Computed values

an adlayer of atomic Mo on Mo/N-terminated β-Mo2N(001), 1.08 nm² cell by optB88-vdW//rev-vdW-DF2 (remark: not checked against measurements; the surface itself rearranges; lies above a mixture of thinner and denser layers in rev-vdW-DF2) -> E_f per adsorbate at 7.4 nm⁻² (average, referenced to bulk Mo) 0.96 eV
OH(ads) on NiSi(111), mixed Ni–Si termination, supercell area of 1.16 nm² by r²SCAN+rVV10//rev-vdW-DF2 (remark: not checked against measurements; the surface itself rearranges; may be far too high, as forms that rebuild the surface were set aside) -> E_form per adsorbate (mean, 13.8 nm⁻², reference states H₂O(g), H₂(g)) -1.03 eV, E_form per adsorbate (mean, 14.7 nm⁻², reference states H₂O(g), H₂(g)) -1.00 eV
ethylcyclopentadienyl (EtCp) adlayer on Rh(211), supercell area of 1.78 nm² by RPBE//rev-vdW-DF2 (remark: not checked against measurements; a forced packing, past saturation) -> E_form per adsorbate (mean, 3.9 nm⁻², reference states CH₄(g), H₂(g)) 8.63 eV
layer of O adatoms on the Si-terminated C49-TiSi₂(021) surface (a < c < b setting), supercell area of 1.36 nm² by RPBE//rev-vdW-DF2 (remark: not checked against measurements; the surface itself rearranges; lies above a mixture of thinner and denser layers in rev-vdW-DF2; may be far too high, as forms that rebuild the surface were set aside) -> E_form per adsorbate (mean, 13.3 nm⁻², O₂(g) reference) -3.18 eV